Crystal; Symmetry; Method; Result
NaBaAgVSe4; I-4, #82; r2SCAN+rVV10; net magnetization 0.13 μ_B/atom
Hf3Al4B2; R32, #155; HISS; volume per atom 15.0 Å³/atom